Calculated properties

KNbWO6 (No. 74); MACE-MPA-0+D3(BJ) (machine-learned potential); shear modulus (Hill average) 74.59 GPa; Young's modulus (Hill average) 179.5 GPa; Poisson's ratio (Hill average) 0.203; longitudinal speed of sound in a polycrystal 6.452 km/s; transverse speed of sound in a polycrystal 3.937 km/s; elastic Debye temperature 516.0 K
B1 InN, with the lattice vectors of HfN; LDA; shear modulus (Hill average) 154.9 GPa; Young's modulus (Hill average) 397.2 GPa; elastic constant C11 525.7 GPa; elastic constant C12 192.6 GPa; elastic constant C44 147.6 GPa
PbCl2-type BaCl2; PBE+D3(BJ); shear modulus (Hill average) 12.59 GPa; Young's modulus (Hill average) 33.47 GPa; Poisson's ratio (Hill average) 0.329; longitudinal speed of sound in a polycrystal 3.537 km/s; transverse speed of sound in a polycrystal 1.784 km/s
pyrochlore Lu2Zr2O7 (No. 227); GGA-PBEsol; shear modulus (Hill average) 95.40 GPa; Young's modulus (Hill average) 243.6 GPa; elastic constant C11 331.8 GPa; elastic constant C12 107.1 GPa; elastic constant C44 85.52 GPa
KLuAg8Sb4 (No. 12); PET-OMAD-S (machine-learned potential); shear modulus (Hill average) 17.23 GPa; Young's modulus (Hill average) 47.16 GPa
CdZn2Se3 (No. 186); GGA-PBEsol; shear modulus (Hill average) 22.03 GPa; Young's modulus (Hill average) 58.75 GPa; elastic constant C11 87.26 GPa; elastic constant C12 45.06 GPa; elastic constant C13 38.36 GPa
In3Al3N2Sb4 (P3m1); PET-MAD-S 1.6 (machine-learned potential); shear modulus (Hill average) 21.84 GPa; Young's modulus (Hill average) 58.31 GPa; elastic constant C11 85.09 GPa; elastic constant C12 44.19 GPa; elastic constant C13 38.71 GPa; elastic constant C33 121.8 GPa
ordered Si0.5Ge0.5 (No. 24); r²SCAN; shear modulus (Hill average) 63.00 GPa; Young's modulus (Hill average) 151.4 GPa; Poisson's ratio (Hill average) 0.202; Vickers hardness (empirical estimate) 9.514 GPa; longitudinal speed of sound in a polycrystal 6.561 km/s
MnCdC2O6 (No. 148); PET-OMat-S (machine-learned potential); shear modulus (Hill average) 37.31 GPa; Young's modulus (Hill average) 98.54 GPa; elastic constant C11 177.0 GPa; elastic constant C12 82.01 GPa; elastic constant C13 64.35 GPa; elastic constant C33 97.06 GPa
L12 NiAu3; AM05; shear modulus (Hill average) 33.18 GPa; Young's modulus (Hill average) 93.86 GPa; elastic constant C11 207.8 GPa; elastic constant C12 170.4 GPa; elastic constant C44 48.76 GPa; Poisson's ratio (Hill average) 0.414
Zn2InAlO5 (No. 194); MACE-MPA-0 (machine-learned potential); shear modulus (Hill average) 51.09 GPa; Young's modulus (Hill average) 138.0 GPa; elastic constant C11 219.3 GPa; elastic constant C12 116.0 GPa; elastic constant C13 111.7 GPa; elastic constant C33 269.4 GPa
Zr3Ta2Nb2N7 (No. 160); PET-OMAD-S (machine-learned potential); shear modulus (Hill average) 128.8 GPa; Young's modulus (Hill average) 332.9 GPa; elastic constant C11 425.4 GPa; elastic constant C12 158.7 GPa; elastic constant C13 216.2 GPa; elastic constant C33 372.6 GPa
antiperovskite Rb3AuO (No. 221); SCAN; shear modulus (Hill average) 10.57 GPa; Young's modulus (Hill average) 26.76 GPa; elastic constant C11 43.01 GPa; elastic constant C12 7.01 GPa; elastic constant C44 7.29 GPa
MoNbRe2 (No. 12); SevenNet-0 (machine-learned potential); shear modulus (Hill average) 41.29 GPa; Young's modulus (Hill average) 118.4 GPa; Poisson's ratio (Hill average) 0.433; longitudinal speed of sound in a polycrystal 4.911 km/s; transverse speed of sound in a polycrystal 1.686 km/s; elastic Debye temperature 226.3 K
In4TeSe2S (No. 156); PET-OMat-S+D3(BJ) (machine-learned potential); shear modulus (Hill average) 14.85 GPa; Young's modulus (Hill average) 37.94 GPa; elastic constant C11 62.97 GPa; elastic constant C12 23.66 GPa; elastic constant C13 14.68 GPa; elastic constant C33 36.50 GPa
Pb8S6SeTe (R-3m); PET-OMAD-S (machine-learned potential); shear modulus (Hill average) 25.28 GPa; Young's modulus (Hill average) 65.11 GPa; elastic constant C11 84.53 GPa; elastic constant C12 27.65 GPa; elastic constant C13 42.15 GPa; elastic constant C33 67.61 GPa
NiCo2Te4 (No. 227); PET-OMat-S (machine-learned potential); shear modulus (Hill average) 31.08 GPa; Young's modulus (Hill average) 83.22 GPa; elastic constant C11 135.7 GPa; elastic constant C12 61.17 GPa; elastic constant C44 27.53 GPa; Poisson's ratio (Hill average) 0.339
HfZrN2 (P-6m2); PET-OMAD-S (machine-learned potential); shear modulus (Hill average) 149.3 GPa; Young's modulus (Hill average) 369.8 GPa; elastic constant C11 444.8 GPa; elastic constant C12 148.9 GPa; elastic constant C13 119.5 GPa; elastic constant C33 458.1 GPa
4H-SiC; SevenNet-0 (machine-learned potential); shear modulus (Hill average) 122.5 GPa; Young's modulus (Hill average) 306.9 GPa; energy relative to the P3m1 structure 0.06 meV/atom; Poisson's ratio (Hill average) 0.253; Vickers hardness (empirical estimate) 18.49 GPa; longitudinal speed of sound in a polycrystal 10.81 km/s; vs experiment: Young's modulus = 440 GPa (4-layer polytype, ceramic, mixed 4H/6H, powder with 0.22 wt% O, 3.19 g/cm3), Poisson's ratio = 0.14 (4H, single crystal, 298 K), Knoop hardness = 23.98 GPa (4-layer polytype, ceramic, 300 g load, mixed 4H/6H, powder with 1.69 wt% O), longitudinal speed of sound = 13.5 km/s (4H); SiC (phase not stated): shear modulus = 187 GPa (ceramic)
In4TeSeS2 (No. 156); LDA; shear modulus (Hill average) 16.62 GPa; Young's modulus (Hill average) 42.85 GPa; elastic constant C11 70.07 GPa; elastic constant C12 26.19 GPa; elastic constant C13 20.27 GPa
MnMoCS (P-6m2); MACE-MPA-0 (machine-learned potential); shear modulus (Hill average) 37.55 GPa; Young's modulus (Hill average) 102.3 GPa; elastic constant C11 198.3 GPa; elastic constant C12 77.77 GPa; elastic constant C13 87.85 GPa; elastic constant C33 209.0 GPa
NiAgCu2 (No. 166); MACE-MPA-0 (machine-learned potential); shear modulus (Hill average) 44.02 GPa; Young's modulus (Hill average) 118.0 GPa; elastic constant C11 200.1 GPa; elastic constant C12 96.79 GPa; elastic constant C13 76.83 GPa; elastic constant C33 207.7 GPa
SiSnGe2O8 (No. 65); SevenNet-0 (machine-learned potential); shear modulus (Hill average) 114.8 GPa; Young's modulus (Hill average) 289.6 GPa; Poisson's ratio (Hill average) 0.262; longitudinal speed of sound in a polycrystal 7.813 km/s; transverse speed of sound in a polycrystal 4.440 km/s; elastic Debye temperature 682.5 K
Pb4HgSeTe4 (No. 160); GFN1-xTB (tight binding); shear modulus (Hill average) 40.51 GPa; Young's modulus (Hill average) 105.5 GPa; elastic constant C11 136.8 GPa; elastic constant C12 46.13 GPa; elastic constant C13 79.24 GPa; elastic constant C33 118.0 GPa